Simulation summary

PET-OMat-S+D3(BJ) (machine-learned potential) predicts that a neutral Cs-site vacancy in tetragonal AuCsCl$_{3}$ perovskite (relative to the pure elements, supercell of 30 atoms) has a formation energy of 4.9 eV.

PBEsol gives a neutral Cs-site vacancy in CsBC$_{7}$ (Amm2) (simulation box of 36 atoms) a computed largest gap near E$_{F}$ of 0.473 eV and a computed energy gap between occupied and unoccupied states of 0.000 eV.

PBE+D3(BJ) predicts that a two-dimensional (2D) nanosheet of PtSnSe$_{4}$ (C2/m) (thickness of 3 layers) has an ionization potential of 5.3 eV.

LDA gives ordered HgTe$_{0.25}$Se$_{0.75}$ (P$\bar{4}$3m) a bulk modulus B of 54 GPa.

PBEsol predicts that neutral F in an interstitial position in PbSi$_{3}$O$_{8}$ (C2) (simulation box of 24 atoms) has a net spin magnetisation per cell of 1 Bohr magnetons and a largest local spin magnetic moment μ$_{spin}$ of 0.356 Bohr magnetons.

LDA predicts that a neutral C-site vacancy (next to 4 Ta and 2 W) in WTaC$_{2}$ (Pmm2) (relative to the pure elements, supercell of 32 atoms) (remark: doubtful: it includes the strain energy of another functional's geometry) has a formation energy of 1.6 eV.

SevenNet-l3i5 (machine-learned potential) gives As replacing Se (site 3 of 4) in ordered Hf$_{0.75}$Ti$_{0.25}$Se$_{2}$ (P2/m) (1 out of 16) (remark: doubtful: it includes the strain energy of another functional's geometry) a ΔE$_{sub}$ of 1.9 eV.

PBEsol predicts that Ti$_{4}$CS (I$\bar{4}$m2) has a N(E) within ~0.2 eV of E$_{F}$ of 0.567 states/eV per atom.

PBEsol predicts that Bi substituting for Zr in a sheet of ZrSe2 (1 in 12) has a cell length a of 3.665 angstrom, a thickness between the outermost atoms of 3.482 angstrom, an average distance from the dopant site to its 6 nearest neighbors of 2.934 angstrom and a ΔA$_{atom}$/A$_{atom}$ of 1.373 %.

r2SCAN+D3(BJ) gives C replacing N (next to 6 Al) in ordered Al$_{0.75}$In$_{0.25}$N (Pm$\bar{3}$m) (doped with 12.5% carbon) (remark: doubtful: the moment doesn't fit the electron count, so bands are partly filled on this k-mesh) a net spin magnetisation per cell of 0.763 Bohr magnetons and a largest local spin magnetic moment μ$_{spin}$ of 0.146 Bohr magnetons.

LDA predicts that Zn replacing Si (next to 4 Ge, 4 Mo, 1 Si and 1 W) in ordered W$_{0.5}$Mo$_{0.5}$Ge$_{0.5}$Si$_{1.5}$ (P4mm) (16.7% Zn doping, +2% biaxial strain in the (001) plane) has a N(E) within ~0.4 eV of E$_{F}$ of 0.377 states/eV per atom.

PBE+D3(BJ) gives ordered Sb$_{2}$S$_{1.5}$Te$_{1.5}$ (Cm) a mean layer spacing of 9.635 angstrom.